Computed values

a-HfO2 slab with 6.7 surface OH per nm², reaction Hf(NO3)4 → Hf(NO3)3* + NO3* at a full inhibitor layer of (dimethylamino)trimethylsilane (bound by SiMe3(NMe2) + H* → SiC3H9* + C2H7N; 2.5 per nm²), 1.19 nm² surface unit cell by HSE06-D3(BJ)//r2SCAN+rVV10 (remark: not checked against measurements; one patch of a glass that a learned potential made) -> reaction energy (from the separated reactants to the adsorbed products) -0.80 eV